Calculated properties

- Si/Ti-terminated TiSi(210) with one Si atom 5.0 Å below the surface replaced by Ga, axes labelled so that b < c < a: RPBE on rescaled rev-vdW-DF2 geometries (remark: the same calculation in rev-vdW-DF2 missed its lab check on pure metals) Ga-on-Si defect formation energy E_f (chemical potentials: gas-phase GaH3 − 3/2 H2 for Ga, elemental solid for Si) -0.51 eV
- H_Si in IrSi(011) (Si termination, depth 1.5 Å), cell axes b < a < c, H displaced to one side of the vacancy, counting the cost of forming it: RPBE on rescaled rev-vdW-DF2 geometries (remark: the same calculation in rev-vdW-DF2 missed its lab check on pure metals) energy to substitute H for Si, with H from ½ H2(g) and Si returned to Si(s) 2.58 eV
- substitutional Hf at the Si site 3.8 Å below the Co/Si-terminated CoSi2(110) surface: RPBE on rescaled rev-vdW-DF2 geometries (remark: the same calculation in rev-vdW-DF2 missed its lab check on pure metals) reaction energy ΔE for host + Hf(s) → Hf-substituted host + Si(s) 0.33 eV
- one Sc atom replacing one Si atom 4.4 Å under the Si-terminated (112) face of MoSi2 in its tetragonal form: BEEF-vdW on rescaled rev-vdW-DF2 geometries (remark: the same calculation in rev-vdW-DF2 missed its lab check on pure metals) reaction energy ΔE for host + Sc(s) → Sc-substituted host + Si(s) 0.90 eV
- F substituting for one Ni atom 5.2 Å beneath the (100) surface of ferromagnetic Ni: BEEF-vdW on rescaled rev-vdW-DF2 geometries (remark: the same calculation in rev-vdW-DF2 missed its lab check on pure metals) E_sub (F from HF(g) − ½ H2(g), Ni to FM bulk Ni) 2.87 eV
- Si-terminated ZrSi2(021) with one Zr atom 1.1 Å below the surface replaced by Mg, lattice constants c < a < b: RPBE on rescaled rev-vdW-DF2 geometries (remark: the same calculation in rev-vdW-DF2 missed its lab check on pure metals) reaction energy ΔE for host + Mg(s) → Mg-substituted host + Zr(s) 2.16 eV, energy of segregation from the corresponding site 4.6 Å deep to this site (negative if favorable) -0.82 eV
- substitutional Sn at the Si site 3.3 Å below the Ni/Si-terminated NiSi(010) surface, shortest axis b, longest axis c: r²SCAN+rVV10 on rescaled rev-vdW-DF2 geometries (remark: the same calculation in rev-vdW-DF2 missed its lab check on pure metals) E_f(Sn_Si) with μ_Sn from solid α-Sn and μ_Si from solid Si 1.29 eV, energy of segregation from the corresponding site 5.0 Å deep to this site (negative if favorable) -0.12 eV
- Sb_Si defect 0.5 Å beneath the Si/Ti-terminated (131) surface of C54 TiSi2, a < b < c setting: BEEF-vdW on rescaled rev-vdW-DF2 geometries (remark: the same calculation in rev-vdW-DF2 missed its lab check on pure metals) Sb-on-Si defect formation energy E_f (chemical potentials: gas-phase SbH3 − 3/2 H2 for Sb, elemental solid for Si) -1.13 eV, energy of segregation from the corresponding site 4.6 Å deep to this site (negative if favorable) -1.00 eV
- substitutional Mo at the Ti site 5.1 Å below the Si/Ti-terminated Ti5Si3(0001) surface: RPBE on rescaled rev-vdW-DF2 geometries (remark: the same calculation in rev-vdW-DF2 missed its lab check on pure metals) reaction energy ΔE for host + Mo(s) → Mo-substituted host + Ti(s) 0.73 eV
- Si-terminated TaSi2(10-12) with one Ta atom 3.3 Å below the surface replaced by Rh: rev-vdW-DF2 (remark: this method missed its lab check on pure metals) reaction energy ΔE for host + Rh(s) → Rh-substituted host + Ta(s) 0.53 eV, energy of segregation from the corresponding site 4.2 Å deep to this site (negative if favorable) -0.39 eV